Within DFT (PBEsol), a (111) superlattice of perovskite SrTiO3 and LaAlO3 (3 and 1 cation planes in turn, stress-free, space group P1, pseudocubic axes a ≤ b ≤ c) (remark: not checked against measurements; omits the quantum motion that keeps real SrTiO3 non-polar) is found to have a mean polar displacement of Ti along a of 0.027 Å, a mean polar displacement of Ti along b of 0.024 Å and a mean polar displacement of Ti along c of 0.023 Å.
Ruddlesden-Popper Sr3Ti2O7 with 1 La for Sr and 1 Al for Ti in 2 formula units (lowest arrangement found, stress-free, space group Amm2, the ideal Ruddlesden-Popper cell's axes a ≤ b) was studied in r²SCAN+rVV10 (remark: not checked against measurements; functionals disagree on whether it's polar; includes local shifts around the defects), where its mean polar displacement of Ti along a equals 0.000 Å, its mean polar displacement of Ti along b equals 0.000 Å, its mean polar displacement of Ti along c equals 0.003 Å and its ionic polarization from formal charges equals 0.3 μC/cm².
Within DFT-LDA, perovskite SrTiO3 with 2 La for Sr and 2 Al for Ti in 8 formula units (one quasi-random cell, stress-free, space group Amm2, pseudocubic axes a ≤ b ≤ c) (remark: not checked against measurements; functionals disagree on whether it's polar; omits the quantum motion that keeps real SrTiO3 non-polar; includes local shifts around the defects) is found to have a mean polar displacement of Ti along a of 0.000 Å, a mean polar displacement of Ti along b of 0.005 Å, a mean polar displacement of Ti along c of 0.005 Å and an ionic polarization from formal charges of 0.9 μC/cm².
the anatase polymorph of TiO2 with substitution of 1 Ti by Y and 1 O by Cl in every 16 formula units (lowest-energy configuration found, zero stress, space group Pm, axes of the ideal anatase cell with a ≤ b) was studied in DFT-LDA (remark: not checked against measurements; its symmetry isn't settled; one mode may be slightly unstable; includes local shifts around the defects), where its mean polar displacement of Ti along a equals 0.034 Å, its mean polar displacement of Ti along b equals 0.000 Å and its mean polar displacement of Ti along c equals 0.004 Å.
Within DFT (PBEsol), TiO2 in the rutile structure with Ge occupying 1 of the Ti sites in 8 formula units ((110) film with in-plane lattice parameters fixed to those of SnO2, P1 symmetry, ideal rutile axes ordered a ≤ b) (remark: not checked against measurements; for one orientation of the dopants; undoped rutile TiO2 comes out much too soft; includes local shifts around the defects) is found to have a mean polar displacement of Ti along a of 0.043 Å, a mean polar displacement of Ti along b of 0.033 Å and a mean polar displacement of Ti along c of 0.129 Å.
anatase TiO2 with 2 Nd for Ti and 1 O vacancy in 8 formula units (lowest arrangement found, stress-free, space group P1, the ideal anatase cell's axes a ≤ b) was studied in DFT (PBEsol) (remark: not checked against measurements; the anatase cell is probably only metastable; the anatase cell is partly reconstructed; an anion lies between two sites, so this means little; includes local shifts around the defects), where its mean polar displacement of Ti along a equals 0.010 Å, its mean polar displacement of Ti along b equals 0.050 Å, its mean polar displacement of Ti along c equals 0.004 Å and its ionic polarization from formal charges equals 3.4 μC/cm².
rutile TiO2 with 2 Sc for Ti and 1 O vacancy in 16 formula units (lowest arrangement found, stress-free, space group P1, the ideal rutile cell's axes a ≤ b) was studied in DFT (PBEsol) (remark: not checked against measurements; the rutile cell can't hold a distortion that may lower it; undoped rutile TiO2 comes out much too soft; includes local shifts around the defects), where its mean polar displacement of Ti along a equals 0.041 Å, its mean polar displacement of Ti along b equals 0.041 Å and its mean polar displacement of Ti along c equals 0.013 Å.
Within DFT (PBEsol), Hf-substituted perovskite SrTiO3 (1 Hf on Ti sites per 4 formula units) (stress-free, space group P1, pseudocubic axes a ≤ b ≤ c) (remark: not checked against measurements; omits the quantum motion that keeps real SrTiO3 non-polar; includes local shifts around the defects) is found to have a mean polar displacement of Ti along a of 0.042 Å, a mean polar displacement of Ti along b of 0.043 Å and a mean polar displacement of Ti along c of 0.088 Å.
rutile TiO2 with 1 Si for Ti in 8 formula units ((110) film clamped to the lattice of MoO2, space group Cm, the ideal rutile cell's axes a ≤ b) was studied in DFT-LDA (remark: not checked against measurements; for one orientation of the dopants; undoped rutile TiO2 comes out much too soft; includes local shifts around the defects), where its mean polar displacement of Ti along a equals 0.026 Å, its mean polar displacement of Ti along b equals 0.026 Å and its mean polar displacement of Ti along c equals 0.007 Å.
Within DFT-LDA, perovskite SrTiO3 with 1 La for Sr and 1 Al for Ti in 4 formula units (lowest arrangement found, (110) film at +2% biaxial strain, space group P1, pseudocubic axes a ≤ b) (remark: not checked against measurements; functionals disagree on how polar it is; for one orientation of the dopants; omits the quantum motion that keeps real SrTiO3 non-polar; includes local shifts around the defects) is found to have a mean polar displacement of Ti along a of 0.006 Å, a mean polar displacement of Ti along b of 0.021 Å and a mean polar displacement of Ti along c of 0.007 Å.
Within r²SCAN+rVV10, an anatase TiO2 supercell of 8 formula units with 1 B and 1 Ta substituting for Ti (space group P1, fully optimized lattice, most stable atomic arrangement found, axes referred to ideal anatase with a ≤ b) (remark: not checked against measurements; includes local shifts around the defects) is found to have a mean polar displacement of Ti along a of 0.012 Å, a mean polar displacement of Ti along b of 0.027 Å and a mean polar displacement of Ti along c of 0.009 Å.
rutile TiO2 with 2 Ti replaced by Al and 1 oxygen vacancy in a supercell of 8 formula units ((101) film, biaxial strain ε = +2%, minimum-energy configuration among those sampled, P1, ideal rutile coordinate system) was studied in DFT (PBEsol) (remark: not checked against measurements; undoped rutile TiO2 comes out much too soft; includes local shifts around the defects), where its mean polar displacement of Ti along a equals 0.058 Å, its mean polar displacement of Ti along b equals 0.056 Å and its mean polar displacement of Ti along c equals 0.047 Å.